{"compound": "gas-phase ion-pair formation e⁻ + GeCl2(NHMe2) → GeCl2⁻ + HNMe2⁺ + e⁻", "method": "r2SCAN-D4//ωB97X-D3(BJ)", "remark": "not checked against measurements", "thermochemical threshold at 0 K [eV]": 7.60}
{"compound": "the gas-phase dissociative ionization e⁻ + ZrCl(NMe2) → ZrCl + NMe2⁺ + 2 e⁻", "method": "PBE0-D3(BJ)//ωB97X-D3(BJ)", "remark": "not checked against measurements; a ground state's spin is unsure; the ion is taken intact, though it has a lower isomer", "thermochemical threshold at 0 K [eV]": 12.59}
{"compound": "gas-phase dissociative ionization e⁻ + MoCl5(NMe3) → MoCl4(NMe3)⁺ + Cl + 2 e⁻", "method": "PBE0-D3(BJ)//ωB97X-D3(BJ)", "remark": "not checked against measurements", "thermochemical threshold at 0 K [eV]": 9.69}
{"compound": "gas-phase dissociative electron attachment e⁻ + GaMe2(dmp) → GaMe(dmp) + CH3⁻", "system": "dmp: 3-dimethylaminopropyl", "method": "B2GP-PLYP-D3(BJ)//ωB97X-D3(BJ)", "remark": "not checked against measurements", "thermochemical threshold at 0 K [eV]": 3.34}
{"compound": "the gas-phase ion-pair formation e⁻ + Ru(CO)3(CNMe) → Ru(CO)3⁺ + CNMe⁻ (as loosely held pieces) + e⁻", "system": "CNMe: methyl isocyanide", "method": "ωB97M-V//ωB97X-D3(BJ)", "remark": "not checked against measurements; far from the other functionals", "thermochemical threshold at 0 K [eV]": 9.27}
{"compound": "gas-phase electron-impact dissociative ionization AuCl(CO) + e⁻ → CO⁺ + AuCl + 2e⁻", "method": "B2GP-PLYP-D3(BJ)//ωB97X-D3(BJ)", "remark": "not checked against measurements", "thermochemical threshold at 0 K [eV]": 16.45}
{"compound": "gas-phase dissociative ionization e⁻ + SiCl2(NMe3) → SiCl2 + NMe3⁺ + 2 e⁻", "method": "B2GP-PLYP-D3(BJ)//ωB97X-D3(BJ)", "remark": "not checked against measurements", "thermochemical threshold at 0 K [eV]": 8.92}
{"compound": "dissociative electron attachment to gas-phase NbO2Cl yielding O⁻ and NbOCl", "method": "B2GP-PLYP-D3(BJ)//ωB97X-D3(BJ)", "remark": "not checked against measurements", "thermochemical threshold at 0 K [eV]": 5.54}